Computed values

r2SCAN-D4/SMD//B3LYP-D4 predicts that the reaction of the OH⁻ anion with Si(OH)3–OSiH3 (model compound for SiO2) that cleaves the Si–O linkage in water (3 additional explicit water molecules, 1 M etchant, associative mechanism) (remark: this method missed its lab check; the change with temperature is unreliable) has a lg(k/s⁻¹) per bond from Eyring theory at 80 °C and c(etchant) = 1 mol/L of 4.1.
RPBE//r2SCAN+rVV10 gives the etch step (*O)2Si(CH3)2 + HF(g) → (*O)SiF(CH3)2 + *OH (HF breaking the Si-O back bond) on amorphous SiO2 with 4.1 Si-CH3 per nm² (at the Si that starts bonded to O at 1.64, O at 1.65, C at 1.84 and C at 1.85 Å, whose 1.65 Å bond breaks, 1.45 nm² cell) (remark: not checked against measurements; may include the release of crowding strain; one patch of a glass that a learned potential made; one site of one small amorphous model) an energy change on forming the product from the separated reactants of -0.24 eV.
binary-encounter-Bethe (BEB) theory on Hartree-Fock orbitals with an ωB97M-V threshold gives gaseous BMe3(AsH3) (name: (arsine)trimethylboron) (remark: not checked against measurements) an electron-impact ionization rate constant (Maxwellian EEDF, T_e = 2 eV) of 3e-16 m³/s, an electron-impact ionization rate constant (Maxwellian EEDF, T_e = 3 eV) of 2.8e-15 m³/s, an electron-impact ionization rate constant (Maxwellian EEDF, T_e = 5 eV) of 2e-14 m³/s and an electron-impact ionization rate constant (Maxwellian EEDF, T_e = 10 eV) of 1.1e-13 m³/s.
LAK + Boltzmann transport with a constant mean free path predicts that NiRhP (P-62m, hexagonal) (r2SCAN-optimized geometry) (remark: the same calculation in r2SCAN missed its lab check; the mean Hall coefficient's sign depends on the scattering that is assumed) has an apparent carrier concentration from the magnitude of the mean Hall coefficient at 295 K of 1.39 ×10²² cm⁻³ and a 295 K Hall mobility per nm of MFP of 2.37 cm²/(V s).
HSE06-D3(BJ)//r2SCAN+rVV10 predicts that the reaction GaCH3* → Ga* + CH3* (decomposition of an adsorbed fragment; the group's CH3 moves to a surface Ge atom that is two bonds from its site) bridging the two atoms of one dimer (Ge and Ge) on otherwise adsorbate-free Si(001)-(2×1) capped by one monolayer of Ge (slab model with a 2.36 nm² lateral cell) (remark: r2SCAN+rVV10 missed its lab check on barriers; the surface rearranged as it relaxed) has an activation energy from the start of the reaction path of 1.02 eV and an activation energy for the back reaction of 1.70 eV.
r2SCAN meta-GGA gives CaGa2 (P63/mmc) (r2SCAN structure) a ballistic-limit conductance per cross-sectional area, current crossing the (0001) plane of 0.0642 ×10¹⁵ S/m², a ballistic-limit conductance per cross-sectional area, current crossing the (10-10) plane of 0.100 ×10¹⁵ S/m², a ballistic-limit conductance per cross-sectional area, current crossing the (11-20) plane of 0.101 ×10¹⁵ S/m² and a ballistic-limit conductance per cross-sectional area, current crossing the (10-11) plane of 0.0938 ×10¹⁵ S/m².
HSE06 on r2SCAN geometries predicts that an O vacancy (charge +1; the missing O was bonded to 2 Ga and 1 Zn; nearest metals Ga at 1.9 Å, Zn at 1.9 Å, Ga at 1.9 Å, Ga at 3.1 Å and Ga at 3.3 Å) in amorphous In-Ga-Zn oxide (In:Ga:Zn = 1:2:1) (remark: not checked against measurements; a learned potential made the glass; the structure isn't a minimum in HSE06; this form is never the stable one in HSE06) has a root-mean-square width of the entire electron spin resonance spectrum arising from indium, gallium and hydrogen hyperfine interactions of 39.2 mT, a second-moment width √M_2 of the full In, Ga and H ESR hyperfine envelope omitting the nucleus with the largest share of M_2 of 19.5 mT and a participation ratio (PR) of the spin density as a fraction of a roughly 170-atom cell of 0.060.
transition-state theory on r2SCAN+rVV10 predicts that HfCl4 adsorbed on a full inhibitor layer of acetylacetone (enol) (bound by Hacac → C5H7O2* + H*; 2.6 per nm²) on pristine C54-TiSi2(001) (1.57 nm² of surface per supercell) (remark: not checked against measurements; the slab has a lower form; with estimated vibrations) has a log10(k_des/s⁻¹) for molecular desorption at 150 °C of 12.0.